DFT results

## acetic acid adsorbed on α-cristobalite SiO2(101) with 4.9 single silanols per nm², coverage 0.61 per nm², intact
r2SCAN+rVV10 results
deformation energy of the surface: 0.26 eV
E_def(adsorbate): 0.09 eV
E_int between the deformed adsorbate and surface: -1.26 eV
nonlocal correlation contribution to the adsorption energy (dispersion): -0.17 eV